an In(10-11) slab (#166) (11.5 Å film) was studied in r²SCAN+D3(BJ) (remark: doubtful), where its D(E) averaged from about 0.2 eV below to about 0.2 eV above E_F equals 0.585 states/eV per atom. Within LDA, the (0001) facet of gray antimony (Sb) (14.7 Å film) (remark: doubtful: the k-mesh, or the interpolation on it, may be too coarse) is found to have a D(E) averaged from about 0.2 eV below to about 0.2 eV above E_F of 0.121 states/eV per atom. Within PBE, an In2Ir(010) slab (#70) (5.0 Å film) is found to have a D(E) averaged from about 0.2 eV below to about 0.2 eV above E_F of 0.536 states/eV per atom. A (110)-oriented slab of Mo (about 9 Å thick, with Fe for the outermost Mo) was studied in revPBE, where its D(E) averaged from about 0.2 eV below to about 0.2 eV above E_F equals 1.035 states/eV per atom, its spin polarization P close to the Fermi level equals -19.95 % and its maximum atom-resolved spin moment equals 2.650 μB.